DFT results

At the r2SCAN+rVV10 level, Au2CaBr8 [I422, tetragonal] shows a heat of formation of -0.7 eV/atom.

At the r2SCAN level, Ca5Ge3O [I4/mcm] shows a shortest Ca–O distance of 2.19 Å, a NN Ge–Ge separation of 2.48 Å and a shortest Ca–Ge distance of 3.13 Å.